compound  space group  case  functional  remark  result
monoclinic ZrO2(-111) bearing 4.5 bridging OH per nm² (hydroxylated)  -  reaction O-H* + Zr(NEt2)4 → O-Zr(NEt2)3* + HNEt2 (first ligand exchange), slab area 1.33 nm² per cell  r2SCAN+rVV10  charges from the smooth valence density  Bader charge of the reacting O atom at the transition state -1.33 e; Bader charge of the reacting H atom at the transition state 0.57 e; Bader charge of the reacting Zr atom at the transition state 2.43 e; Bader charge of the reacting N atom at the transition state -1.26 e
wurtzite GaN  -  Au_Ga center, charge 0, spin 1, about Cs symmetry, nucleus: Ga with 4 N at 1.93 to 1.95 Å, 3.32 Å from the atom with the most spin, mean of 2 alike  PBEsol on HSE06 geometries  the ground state is unsure; the sign means little, as η is near 1  quadrupole coupling eQVzz/h of ⁶⁹Ga 5.47 MHz
ferroelectric orthorhombic HfO2  -  Y_Hf–Si_Hf complex, charge 0, spin 1/2, about C1 symmetry, nucleus: Si with 4 O at 1.67 to 1.71 Å, part of the defect, 2.77 Å from the atom with the most spin  PBEsol on HSE06 geometries  a lower, rearranged state exists; the electron may be partly the host's own; the isotropic part lacks core polarization  isotropic ²⁹Si hyperfine coupling a 3.06 MHz; axial ²⁹Si hyperfine coupling b (A∥ = a + 2b) -0.39 MHz
gaseous Cu(hfac)(vtms)  -  name: (hexafluoroacetylacetonato)(vinyltrimethylsilane)copper  G0W0@ωB97X-D3(BJ)//ωB97X-D3(BJ)  not checked against measurements  binding energy of occupied level 19 (counted from the highest, with levels of like energy grouped) 15.1 eV; binding energy of occupied level 20 (counted from the highest, with levels of like energy grouped) 15.7 eV; binding energy of occupied level 21 (counted from the highest, with levels of like energy grouped) 15.8 eV; binding energy of occupied level 22 (counted from the highest, with levels of like energy grouped) 15.9 eV; binding energy of occupied level 23 (counted from the highest, with levels of like energy grouped) 16.1 eV; binding energy of occupied level 24 (counted from the highest, with levels of like energy grouped) 16.8 eV
InGaZnO4  P2/m  V_Zn–N_O complex, cation-ordered structure, O site coordinated by 2 Ga + 2 Zn, average distance 2.03 Å, total magnetic moment 0 μB for q = -1 and 1 μB for q = -2, metastable configuration for q = -1  DD-r2SCAN  one charge is never the lowest (negative U); a lower electronic state was found; such values missed their lab check  emission width at 0 K (electron capture at charge -1) 0.48 eV
a-InGaO (In:Ga = 3:1)  -  hydroxyl's O at interstitial H (charge -1; with two electrons trapped on metals)  LAK on r2SCAN geometries  such values missed their lab check; a learned potential made the glass; most sites may ionize in a larger cell; some sites aren't minima in HSE06; some sites include a lasting rearrangement of the glass; most sites are probably less stable than at charge +1  size of the quadrupole coupling C_Q of ¹⁷O (mean over the 9 sites where it's bonded to 3 In) 4.58 MHz; size of the quadrupole coupling C_Q of ¹⁷O (mean over the 4 sites where it's bonded to 1 In and 1 Ga) 5.06 MHz
intermediate in the insertion reaction MoI4 + SiF2 → Mo(SiF2I)I3 in the gas phase  -  triplet, with both the old and the new bonds, off the path  ωB97M-V//ωB97X-D3(BJ)  not checked against measurements  enthalpy at 298 K relative to the separated reactants -78.3 kJ/mol
α-cristobalite SiO2(101) surface with a single-silanol density of 4.9 nm⁻²  -  reaction O-WCl4* + H2O2 → O-WCl3(OOH)* + HCl (co-reactant's ligand exchange; following O-H* + WCl5 → O-WCl4* + HCl; the grafted W is bonded to one O and one OH of the surface), periodic surface cell, 1.63 nm²  HSE06-D3(BJ)//r2SCAN+rVV10  r2SCAN+rVV10 missed its lab check on barriers; a lower path may exist; the saddle may be that of another motion  activation barrier (from the adsorbed state) 1.18 eV; transition-state energy (relative to the separated reactants) -0.03 eV; reverse barrier (from an intermediate) 0.30 eV; overall barrier (largest rise from any state to a later one, desorption included) 1.23 eV
single Zn atom adsorbed on 4H-SiC(0001) whose top-layer Si atoms each carry one H  -  -  r2SCAN+rVV10  -  distance to the nearest H atom (at its lowest site) 3.17 Å; height above the clean surface's outermost atom (at its lowest site) 2.63 Å; Bader charge (at its lowest site) 0.02 e; magnitude of its Hirshfeld spin moment (at its lowest site) 0.00 μB
overall reaction ZrCl4(g) + 4 SiH4(g) = ZrSi2(s) + 2 SiCl2(g) + 8 H2(g)  -  -  RPBE//rev-vdW-DF2  this method missed its lab check, putting depositions too far uphill  electronic reaction energy 3.44 eV; reaction free energy with each gas at 1 bar (200 °C) 0.42 eV; reaction free energy with each gas at 1 bar (300 °C) -0.15 eV; reaction free energy with each gas at 1 bar (400 °C) -0.73 eV
H-passivated Si0.25Ge0.75(001)-2×1, except at the reaction site  -  reaction Cl* + H* → HCl(g) (recombinative desorption) at neighbouring atoms of two dimers in one row (Si-Cl and Si-H), periodic surface cell, 2.51 nm²  rev-vdW-DF2//r2SCAN+rVV10  r2SCAN+rVV10 missed its lab check on barriers; a lower path may exist; one random arrangement of the alloy  activation barrier 2.75 eV; reverse barrier (from the adsorbed products) -0.10 eV; overall barrier (largest rise from any state to a later one, desorption included) 3.09 eV
clean NiSi(010) surface (indexed in Pnma with b as the shortest axis)  -  intact adsorbed pyrrole, at a coverage of 0.89/nm²  r2SCAN on r2SCAN+rVV10 geometries  the thin slab distorts; the surface is metastable, as it has a lower form  work function with the adsorbate 3.67 eV
AlN  P63mc  yttrium on the aluminum site at the undissociated basal-plane screw dislocation, Burgers vector 1/3⟨11-20⟩, line along ⟨11-20⟩, core structure: shuffle set, in the middle of a six-membered ring, one defect per 12.4 Å of line  HSE06 on r2SCAN geometries  not checked against measurements  most stable charge state (at the core, Fermi level at mid-gap) 0.00 e; most stable charge state (in the bulk, Fermi level at mid-gap) 0.00 e
the reactant complex of the gas-phase protolysis Sn(CH3)3F + HF → Sn(CH3)2F2 + CH4  -  singlet  ωB97M-V//ωB97X-D3(BJ)  not checked against measurements  enthalpy at 298 K relative to the separated reactants -42.1 kJ/mol
intermediate formed when RuF5 undergoes gas-phase ligand exchange with Al(CH3)2Cl to yield RuClF4 and Al(CH3)2F  -  quartet, with both the old and the new bonds  PW6B95-D3(BJ)//ωB97X-D3(BJ)  not checked against measurements  enthalpy at 298 K relative to the separated reactants -241.5 kJ/mol
amorphous In-Ga-Zn oxide (In:Ga:Zn = 2:3:1)  -  hydroxyl's O at interstitial H (charge +1)  HSE06 on r2SCAN geometries  such values missed their lab check; a learned potential made the glass; some sites aren't minima in HSE06; some sites include a lasting rearrangement of the glass  size of the quadrupole coupling C_Q of ¹⁷O (mean over the 6 sites where it's bonded to 3 In) 5.12 MHz; size of the quadrupole coupling C_Q of ¹⁷O (mean over the 9 sites where it's bonded to 1 In and 1 Ga) 6.48 MHz; size of the quadrupole coupling C_Q of ¹⁷O (mean over the 3 sites where it's bonded to 1 In and 2 Ga) 4.76 MHz; size of the quadrupole coupling C_Q of ¹⁷O (mean over the 4 sites where it's bonded to 1 In, 1 Ga and 1 Zn) 5.34 MHz
In at the Σ3 (112)[1-10] symmetric tilt grain boundary in fcc Rh  -  one solute atom per 0.71 nm²  DFT-PBEsol  only its sign in r2SCAN was checked against measurements  Rice-Wang change in the work of separation per solute atom (negative if embrittling) (solute at its most stable site on either fracture surface) -1.34 eV
Sb substituting for Si at the coincidence interface of C54 TiSi2(001) with Ti-terminated TiN(111)  -  substituting on the most open Si site, one solute atom per 1.38 nm², matched at 7:19 surface cells, rotated by 4.2°, TiN strained by -3.1% and -3.6%, with a the shortest axis and c the longest  DFT-r2SCAN  not checked against measurements; an idealized interface, with no sites tried inside the TiN; may not be fully relaxed; the host has moments that may be an artifact; the interface was relaxed in a higher electronic state  segregation energy from a substitutional site in bulk TiSi2 (negative if bound) -0.51 eV
NbB2  P6/mmm  Na_Nb center  RPBE on r2SCAN geometries  not checked against measurements  solution energy (against bulk Na and bulk Nb) 2.02 eV
wet-etch step cleaving the Si-H bond of Si(GeH3)3-H (SiGe cluster model) with HF and H3O⁺ in water  -  direct mechanism with no adduct intermediate, 3 additional explicit waters, preformed etchant complex at 1 mol/L  PBE0-D3(BJ)/SMD//B3LYP-D4  this method missed its lab check  Gibbs energy of the reactant complex relative to the separated reactants (25 °C) 27.0 kJ/mol; Gibbs energy of the transition state relative to the separated reactants (Si-F forms, Si-H breaks and 3 H transfers, 25 °C) 108.6 kJ/mol; Gibbs energy of the product complex relative to the separated reactants (25 °C) -20.0 kJ/mol
sapphire (Al2O3)  -  La_Al–La_Al complex, charge +1, spin 1/2, about C1 symmetry, nucleus: Al with 6 O at 1.85 to 1.99 Å, 1.87 Å from the atom with the most spin  PBEsol on HSE06 geometries  -  quadrupole coupling eQVzz/h of ²⁷Al 2.66 MHz; net spin on the atom (in its Voronoi cell) -0.003 electrons
the reaction Me-amd* + H2O* → HMe-amd* + OH* on Co(0001)  -  HMe-amd: N,N'-dimethylacetamidine, Me-amd: N,N'-dimethylacetamidinate  r2SCAN+rVV10//rev-vdW-DF2  not checked against measurements  reaction energy (each species adsorbed separately) -0.46 eV
an α-In2Se3-type monolayer of Al2Se2Te (Se-Al-Se-Al-Te from the bottom)  -  the polar form is the one with its fourfold metal below, uniform polarization reversal at fixed lattice  HSE06 on r2SCAN+rVV10 geometries  not checked against measurements; may be much lower on another path; not at this method's own saddle  switching barrier (from the polar form) 243.60 meV per 5-atom cell
amorphous In-Ga oxide (In:Ga = 1:2)  -  Ga atom (bonded to 4 O at 1.79 to 1.91 Å), defect-free, quenched sample 3  DFT-r2SCAN  such values missed their lab check; a learned potential made the glass  quadrupole coupling C_Q of ⁷¹Ga -18.3 MHz; field-gradient asymmetry η 0.30